Task: estimate the r²SCAN result for c-BAs (+2% strain applied along the [001] axis).
Answer: strain energy 4.458 meV atom⁻¹ and σ_uniaxial (tensile > 0) 5.296 GPa

Task: estimate the LDA+U result for ZrVBr6 (P-31m, no. 162).
Answer: largest local magnetic moment (spin contribution) 2.531 μ_B